We ran harmonic transition-state theory on rev-vdW-DF2 on the reaction cyclo[CH(O)CHCHCHCHCH]* + O* → cyclo[CCHCHCH(O)CHCH]* + OH* on Ir(100) (remark: this method missed its lab check on barriers; the barrier may be too low, as DFT didn't follow the whole path) and found that its log10 of the backward rate constant in site⁻¹ s⁻¹ at 300 °C and unit coverages is 2.9. We ran harmonic transition-state theory on optB88-vdW//rev-vdW-DF2 on AlH(CH₃)₂* → AlH(CH₃)* + CH₃* on RuAl(100) with Al termination and a PF₃ precoverage of 1.9 per nm² (simulation cell of 1.07 nm² in the surface plane) (remark: the same calculation in rev-vdW-DF2 missed its lab check on clean surfaces' barriers) and found that its log10 of the backward rate constant in site⁻¹ s⁻¹ at 300 °C and unit coverages is 8.9 and its decadic logarithm of the reactive sticking coefficient at 300 °C in the absence of blocking by the layer is 0.0. We ran harmonic transition-state theory on r2SCAN+rVV10//rev-vdW-DF2 on the reaction Rh(EtCp)(cod)* + O* → Rh(cyclo[C(CHCH3)CHCHCHCH])(cod)* + OH* on Rh(211) (cod: 1,5-cyclooctadiene) (remark: the same calculation in rev-vdW-DF2 missed its lab check on barriers; a bond is so stretched that an adsorbate may be little more than its pieces; an adsorbate's ring lies on the surface, and has nearly left its metal; the barrier may be far too high, as the path may not begin at the reactant's lowest pose; the slab's lower magnetic state isn't used) and found that its log10 of the backward rate constant in site⁻¹ s⁻¹ at 300 °C and unit coverages is -11.9. When CH₄ dissociation to CH₃ + H on Ru(101̄5) with 7.4 preadsorbed CH₃ per nm² (simulation cell of 1.35 nm² in the surface plane) is calculated with harmonic transition-state theory on RPBE//rev-vdW-DF2, the log10 of the backward rate constant in site⁻¹ s⁻¹ at 300 °C and unit coverages is 10.7 and the decadic logarithm of the reactive sticking coefficient at 300 °C in the absence of blocking by the layer is -16.0. We ran harmonic transition-state theory on optB88-vdW//rev-vdW-DF2 on the reaction Ta((CH3)3CN)(N(CH3)2)3(NH2)* → Ta((CH3)3CN)(N(CH3)2)2(NH2)* + N(CH3)2* on N-terminated ε-TaN(10-11) (remark: the same calculation in rev-vdW-DF2 missed its lab check on barriers) and found that its log10 of the backward rate constant in site⁻¹ s⁻¹ at 300 °C and unit coverages is -10.7. We ran harmonic transition-state theory on r2SCAN+rVV10//rev-vdW-DF2 on the reaction Mo((CH3)3CN)2(N(CH3)2)2* → Mo((CH3)3CN)2(CH3NCH2)(N(CH3)2)* + H* on Mo(110) precovered with 24.0 B per nm² (1.75 nm² cell) (remark: the same calculation in rev-vdW-DF2 missed its lab check on clean surfaces' barriers; the search may have missed a lower arrangement of the layer; the products may have a lower form, or attract) and found that its log10 of the backward rate constant in site⁻¹ s⁻¹ at 300 °C and unit coverages is 6.3. When the reaction SiH₂I₂* → SiH₂I* + I* on Si-terminated IrSi(011) (axes b < a < c) precovered with 5.1 F per nm² (simulation cell of 1.57 nm² in the surface plane) is calculated with harmonic transition-state theory on rev-vdW-DF2 (remark: this method missed its lab check on clean surfaces' barriers; a bond is so stretched that an adsorbate may be little more than its pieces; an adsorbed state may be short-lived), the log10 of the backward rate constant in site⁻¹ s⁻¹ at 300 °C and unit coverages is -8.9.